Simulation summary

GeSi3 (P3m1), (11-20) surface, 15.6 Å film, hydrogen-capped; PBE0@PBE; theoretical bandgap energy 2.10 eV
NaAgSc₂Te₂Se₂ (P4/mmm, no. 123), zinc-on-silver substitution, 1-in-4 replacement; optB86b-vdW (remark: doubtful: it includes the strain energy of another functional's geometry); substitutional energy -0.51 eV